Q: What does r2SCAN+D4 give for Cd₂MgZn₃S₂Se₄ (P1)?
A: The volume is 23.8 Å3/atom.

Q: What does TM give for FrAu₃S₂ (P3̄m1)?
A: The volume is 27.6 Å3/atom.

Q: What does HSE06 hybrid DFT give for ZrTiAs2O (C2/m)?
A: The volume is 18.3 Å3/atom.

Q: What does HSE06 hybrid DFT give for Y₃Au₂Zn (P4/mmm)?
A: The volume is 23.2 Å3/atom.